DFT results

| Compound | Space group | Method | Remark | ΔEf [eV/atom] | lab value |
|---|---|---|---|---|---|
| CsRhSe2 | P-3m1 | PET-OMat-S (machine-learned potential) | - | -0.66 | - |
| BeAg2PbTe4 | I-42m, No. 121 | r²SCAN | - | -0.18 | - |
| La4O | Pm-3m, No. 221 | HSE | - | -1.13 | - |
| Y3Sc2AlN6 | P3m1, No. 156 | PET-OMat-S (machine-learned potential) | - | -1.64 | - |
| Nb2MnRu | Fm-3m, No. 225 | HSE | - | 0.10 | - |
| CoRh2In | Fm-3m, No. 225 | r²SCAN | - | -0.17 | - |
| ordered Ba0.5Sr0.5Cd2InGa | Amm2, No. 38 | r2SCAN+rVV10+SOC | - | -0.41 | - |
| ordered Mg0.5Hg0.5O | P6_3/mmc, No. 194 | LDA | doubtful: it includes the strain energy of another functional's geometry | -1.82 | - |
| ZrTeSe4 | C2/m | HSE06+D3(BJ) | - | -0.75 | - |
| RaIn2Br6 | R3, No. 146 | PET-MAD-S 1.6+D3(BJ) (machine-learned potential) | - | -1.52 | - |
| ScNiRh2B2 | Cccm, No. 66 | r2SCAN-L | - | -0.57 | - |
| Sn3SeS | Cmcm, No. 63 | r²SCAN | - | -0.13 | - |
| ordered In0.5Al0.5P0.75Sb0.25 | Cm, No. 8 | AM05 | doubtful: it includes the strain energy of another functional's geometry | -0.26 | - |
| La2CaAl | P4/mmm, No. 123 | MACE-MPA-0 (machine-learned potential) | - | -0.15 | - |
| CaYS2 | R-3m, No. 166 | r²SCAN | - | -2.38 | - |
| ordered TiIn0.5Al1.5 | Cmmm, No. 65 | r²SCAN | - | -0.36 | - |
| Sb3GaS4Te2 | Cm, No. 8 | GGA-PBEsol | - | -0.11 | - |
| ScLiS2 | R-3m, No. 166 | optB86b-vdW | - | -1.74 | - |
| ordered Ga0.75Al0.25P0.5As0.5 | P3m1, No. 156 | r²SCAN | - | -0.53 | - |
| B3PAsSb | P3m1 | GGA-PBEsol | - | 0.08 | - |
| AlCu | I4_1/amd, No. 141 | r²SCAN | - | -0.14 | AlCu (C2/m): formation enthalpy = -9.8 kcal/mol (298 K) |
| ordered Cd0.75Zn0.25Te0.75S0.25 | Pmm2, No. 25 | HSE | - | -0.62 | - |
| ordered Pd4Te0.5S0.5 | P-4, No. 81 | r²SCAN | - | -0.22 | - |
| TiRhAs | F-43m | PET-OMAD-S+D3(BJ) (machine-learned potential) | - | -0.88 | - |
| ordered InAs0.5Sb0.5 | P3m1, No. 156 | GGA-PBEsol | - | -0.10 | - |
| delafossite ScCuO2 | R-3m | LDA | doubtful: it includes the strain energy of another functional's geometry | -2.69 | - |
| Ba4Pd3PtTe4 | C2, No. 5 | GGA-PBEsol | - | -1.18 | - |
| NbIr2Ga | I4/mmm, No. 139 | vdW-DF | doubtful: it includes the strain energy of another functional's geometry | -0.48 | - |
| Mn4HgSeTe4 | I-4 | MS0 | not the ground state; doubtful: it includes the strain energy of another functional's geometry | -0.42 | - |
| Cs4PI | R-3m | r²SCAN | - | -0.83 | - |
| Zr2PtS4Se2 | C2/m | HSE06+D3(BJ) | - | -1.31 | - |
| In4P2AsSb | P3m1 | RPA@r2SCAN | - | -0.23 | - |